Simulation summary

compound; case; method; remark; result
OH-terminated amorphous HfO2 (6.7 OH nm⁻²); "reaction O-H* + Hf(NMe2)4 → O-Hf(NMe2)3* + HNMe2 (Hf(NMe2)4 = tetrakis(dimethylamido)hafnium) at a full inhibitor layer of (dimethylamino)dimethyl(3,3,3-trifluoropropyl)silane (bound by SiMe2(C2H4CF3)(NMe2) + H* → SiC5H10F3* + C2H7N; 1.7 per nm²), less one molecule per cell,, 1.19 nm² of surface per supercell"; rev-vdW-DF2//r2SCAN+rVV10; "not checked against measurements; one patch of a glass that a learned potential made"; "reaction energy from the separated reactants to the adsorbed products -0.91 eV; reaction energy from the separated reactants to the separated products -1.62 eV"
bare W(110); "reaction AlMe2(OiPr) → AlMe(OiPr)* + Me* (AlMe2(OiPr) = isopropoxodimethylaluminium) at a full inhibitor layer of aniline (bound by aniline → C6H6N* + ½ H2; 2.7 per nm²), 1.48 nm² cell"; rev-vdW-DF2//r2SCAN+rVV10; "not checked against measurements; the inhibitors move aside, over an unknown barrier"; reaction energy from the separated reactants to the adsorbed products -0.28 eV
clean Ru(0001) surface; "bis(cyclopentadienyl)dimethylhafnium adsorbed on a full inhibitor layer of aniline (bound by aniline → C6H6N* + ½ H2; 1.9 per nm²), lateral cell area 1.57 nm², under 10 Pa of gas"; transition-state theory on rev-vdW-DF2//r2SCAN+rVV10; "not checked against measurements; with estimated vibrations"; base-10 logarithm of the equilibrium fractional coverage of the intact adsorbate at 250 °C, without reactions -7.8
OH-terminated amorphous SiO2 (4.1 OH nm⁻²); "reaction O-H* + HfCl4 → O-HfCl3* + HCl at a full inhibitor layer of (dimethylamino)dimethyl(octyl)silane (bound by SiMe2(nOct)(NMe2) + H* → SiC10H23* + C2H7N; 2.8 per nm²), lateral cell area 1.45 nm², under 10 Pa of gas"; transition-state theory on HSE06-D3(BJ)//r2SCAN+rVV10; "not checked against measurements; one patch of a glass that a learned potential made; the slab has a lower form; with estimated vibrations"; "log10 of the site-normalised net rate (s⁻¹) at 150 °C, parallel reactions not considered -19.5; log10 of the site-normalised net rate (s⁻¹) at 250 °C, parallel reactions not considered -16.0; log10 of the site-normalised net rate (s⁻¹) at 350 °C, parallel reactions not considered -13.6"
bare Cu(111); "reaction [C4H9S]* + Ru(tmm)(CO)3 → [C4H9S]Ru(tmm)(CO)2* + CO (Ru(tmm)(CO)3 = tricarbonyl(trimethylenemethane)ruthenium) at a full inhibitor layer of butanethiol (bound by BuSH → C4H9S* + ½ H2; 6.1 per nm²), less one molecule per cell,, 1.48 nm² cell, gas at 10 Pa"; transition-state theory on rev-vdW-DF2//r2SCAN+rVV10; "not checked against measurements; with estimated vibrations"; log10 of the desorption rate constant of the gaseous product in s⁻¹ at 250 °C 10.3
bare TiN(100); "reaction SiMe2(C2H4CF3)(NMe2) → C7H15F3NSi* + H* (by C-H scission, on the surface's metal atoms; SiMe2(C2H4CF3)(NMe2) = (dimethylamino)dimethyl(3,3,3-trifluoropropyl)silane), 1.16 nm² cell"; rev-vdW-DF2//r2SCAN+rVV10; not checked against measurements; reaction energy from the separated reactants to the adsorbed products -0.70 eV
amorphous Al2O3 with 7.2 F per nm²; "reaction Ru(tmm)(CO)3 → Ru(tmm)(CO)2* + CO (Ru(tmm)(CO)3 = tricarbonyl(trimethylenemethane)ruthenium) at a full inhibitor layer of (dimethylamino)trimethylsilane (bound by SiMe3(NMe2) → SiMe3(NMe2)*; 0.9 per nm²), 1.11 nm² cell, gas at 10 Pa"; transition-state theory on r2SCAN+rVV10; "not checked against measurements; one patch of a glass that a learned potential made; the slab has a lower form; with estimated vibrations"; "activation energy for reaction out of the adsorbed state from the Arrhenius equation at 250 °C 1.82 eV; base-10 logarithm of the Arrhenius A factor for reaction from the adsorbed precursor state in s⁻¹ at 250 °C 13.9; log k (base 10, k in s⁻¹) for the surface reaction from the adsorbed state at 250 °C -3.7; log10 of the reverse rate constant in s⁻¹ at 250 °C 12.9; log10 of the fraction of impinging molecules that react at 250 °C -13.6"
hydroxylated wurtzite ZnO(0001) (5.6 bridging OH/nm²); "reaction O-H* + HfCl4 → O-HfCl3* + HCl at a full inhibitor layer of aniline (bound by aniline + OH* → C6H6N* + H2O; 4.9 per nm²), less one molecule per cell,, 1.44 nm² of surface per supercell"; HSE06-D3(BJ)//r2SCAN+rVV10; "not checked against measurements; other bonds change too; the polar slab has an unscreened field; the reference layer relaxed to a lower form"; reaction energy from the separated reactants to the separated products 0.52 eV
OH- and NH-terminated β-Si3N4(0001) (6.0 OH/nm², 6.0 NH/nm²); reaction O-H* + Si(nPr)(OMe)3 → O-Si(nPr)(OMe)2* + MeOH (Si(nPr)(OMe)3 = trimethoxy(propyl)silane), lateral cell area 1.50 nm², under 10 Pa of gas; transition-state theory on ωB97M-V//r2SCAN+rVV10; "r2SCAN+rVV10 missed its lab check on sticking probabilities; a lower path may exist; the slab has a lower form"; "activation energy for reaction out of the adsorbed state from the Arrhenius equation at 250 °C 1.18 eV; log k (base 10, k in s⁻¹) for the surface reaction from the adsorbed state at 250 °C 0.3; log10 of the reverse rate constant in s⁻¹ at 250 °C 1.5; log10 of the fraction of impinging molecules that react at 250 °C -9.3"